Computed values

orthorhombic SnGeCSi5 (No. 38) by DFT (PBE) (remark: doubtful: the cell and its end members may not have kept one structure) → mixing energy relative to SnGe2Si5 and SnC2Si5 in the Amm2 structure 164.6 meV per atom